{"compound": "Pd6AgGa2", "space_group": "Fmmm", "method": "r2SCAN", "mean atomic volume [Å³ per atom]": 14.9}
{"compound": "CdTi2C", "space_group": "No. 194", "system": "neutral O_{i} center, 32-atom simulation cell", "method": "r2SCAN", "largest displacement of a host atom [Å]": 0.509}
{"compound": "LiH2N", "space_group": "No. 15", "system": "atomically thin sheet, 2L", "method": "optB88-vdW", "VBM depth below vacuum [eV]": 4.54}
{"compound": "SnCdAsSb", "space_group": "No. 9", "method": "PBEsol+D3(BJ)", "remark": "doubtful: it includes the strain energy of another functional's geometry", "ΔEf [eV/atom]": 0.05}
{"compound": "Cu6Ni6MnSc3", "space_group": "No. 146", "method": "PBEsol+DMFT", "largest screened d-shell local moment in the paramagnetic phase [μ_B]": 3.533, "max. instantaneous d moment [μ_B]": 3.687}
{"compound": "Al3Zn4", "space_group": "No. 176", "method": "HISS", "mean density of states in a window of roughly ±0.4 eV centred on EF [states/eV per atom]": 0.306}
{"compound": "(101) Cu2PS4 surface", "space_group": "No. 121", "system": "13.8 Å slab", "method": "PBEsol+D3(BJ)", "mean density of states in a window of roughly ±0.2 eV centred on EF [states/eV per atom]": 0.886}
{"compound": "Bi2La8AsP3Te2", "space_group": "No. 12", "method": "PET-OMAD-S (machine-learned potential)", "mean atomic volume [Å³ per atom]": 30.7}
{"compound": "MnCr2O8", "space_group": "P-3", "system": "sheet, 2 layers", "method": "r2SCAN", "largest local spin magnetic moment μ_spin [μ_B]": 2.519}
{"compound": "(100) NiPt4Fe4 surface", "space_group": "No. 139", "system": "8.1 Å slab", "method": "PBEsol", "vacuum work function [eV]": 4.88}
{"compound": "HfCuTlSe3", "space_group": "No. 63", "system": "neutral V_{Tl} center, 36-atom simulation cell", "method": "HSE06", "calculated largest Eg near the Fermi energy [eV]": 1.287, "calculated HOMO-LUMO energy gap ΔEHL [eV]": 0.000}
{"compound": "VNbLu2O8", "space_group": "No. 119", "method": "SCAN+rVV10", "median optical excitation energy [eV]": 8.159}